Simulation summary

WTeSe (space group P6₃mc) was studied in r2SCAN+rVV10, where its ρ equals 9.40 g/cc and its E_coh equals 4.85 eV per atom.